Calculated properties

a 6-atom W cluster on a free monolayer of MoS2, with one top S in 16 missing, lowest form found, unreacted with the surface / r2SCAN+rVV10 (remark: this method missed its lab check; each separated part has a vacancy of its own; the program warned about an electronic state) / −E_form per atom of the adsorbed cluster, relative to isolated adatoms (positive = stable) 0.79 eV
Cu2 supported on H-capped Si(111), with a single H atom per top-layer Si atom, lowest-energy geometry found, no chemical reaction with the support / r2SCAN+rVV10 (remark: this method missed its lab check; an atom lies within the surface; includes the cost of raising sunken adatoms to the surface; rests on an intact structure that is metastable against reacting with the surface) / −E_form per atom of the adsorbed cluster, relative to isolated adatoms (positive = stable) -0.13 eV / adatom detachment energy (one atom, final state an isolated adatom) -0.25 eV
5-atom Mo cluster on the bare RuO2(110) surface, lowest-energy geometry found, no chemical reaction with the support / r2SCAN+rVV10 (remark: this method missed its lab check; a larger cell may hold a lower, longer shape; rests on an intact structure that is metastable against reacting with the surface; the slab's magnetism may be an artefact) / −E_form per atom of the adsorbed cluster, relative to isolated adatoms (positive = stable) 1.01 eV / adatom detachment energy (one atom, final state an isolated adatom) 1.71 eV / E_f/atom, referenced to the bulk metal 0.69 eV / E_b = (E_slab + n E_atom − E_cluster/slab)/n 5.30 eV
3-atom Rh cluster on bare Si0.5Ge0.5(100), with buckled dimers (p(2×2)), energetically lowest form found, including reactive binding to the surface / DFT-PBEsol (remark: the same calculation in r2SCAN+rVV10 missed its lab check; an atom lies within the surface; may include a change of the surface itself; it reacts with the surface, and a lower structure may well be missing) / −E_form per atom of the adsorbed cluster, relative to isolated adatoms (positive = stable) 0.62 eV